Computed values

Formula	Symmetry	Case	Functional	Remark	Pairwise interaction energy ΔE_int (positive = repulsive) [eV]
W3As5Br	C2/m	close pair	hybrid DFT (HSE06)	doubtful: it includes the strain energy of another functional's geometry	-1.744
Pt2Ni4Al5Ga intermetallic	I4mm	close pair	WC	doubtful: it includes the strain energy of another functional's geometry	0.164
Cu4Zn2Sn2SeS7	Cm	middle pair	MACE-MPA-0 (machine-learned potential)	-	0.043
Ta9MoNb2C6	P3m1	middle pair	DFT (r2SCAN)	doubtful: the reference from which the result counts may be unsound	-0.095
Sn6Ge14As	P1	far pair	vdW-DF-cx	doubtful: it includes the strain energy of another functional's geometry	0.269
Ga6Al9As2P10Sb3	C2	close pair	N12	doubtful: the reference from which the result counts may be unsound	0.068
Zn13Fe2S6Se9	P1	close pair	r2SCAN+rVV10	doubtful: the reference from which the result counts may be unsound	0.018
Sc3Al3SiN5	Cm	far pair	DFT-PBEsol	doubtful: the cells may differ in a second way, such as a distortion that only some of them made, so their differences needn't come from the stated change	-1.372
Hf4PtAu7Al4 intermetallic	F-43m	far pair	DFT (r2SCAN)	doubtful	0.292
BaSr5TiO8	Immm	far pair	rigid-ion Morse (force field)	-	-0.063
cadmium tin selenide Cd9SnSe8	Cm	close pair	CHGNet 0.3.0 (machine-learned potential)	-	-0.529
Hf3Ti3TeS5Se6	P31m	close pair	mBEEF	doubtful: it includes the strain energy of another functional's geometry	0.004
Cs6Na3Ir3O2Cl16	P1	close pair	DFT (LDA)	doubtful: it includes the strain energy of another functional's geometry	-0.487
zinc gold gallium antimonide Zn2Au10Ga9Sb9	Cm	middle pair	DFT-PBEsol	doubtful: the reference from which the result counts may be unsound	0.000
Mg2Hg3Zn2SbTe6	P1	close pair	DFT-PBEsol	doubtful: the cells may differ in a second way, such as a distortion that only some of them made, so their differences needn't come from the stated change	-0.275
Sc14Hf14Ir19Pd2	P1	far pair	SevenNet-0 (machine-learned potential)	doubtful: the cells may differ in a second way, such as a distortion that only some of them made, so their differences needn't come from the stated change	-0.087